Calculated properties

Pb<sub>2</sub>STe (C2/m) was studied in DFT-PBEsol (remark: doubtful: it relaxed to a cell whose proportions differ from the given one's by over 8%), where its energy relative to the I41/amd ordering equals -37.30 meV/atom.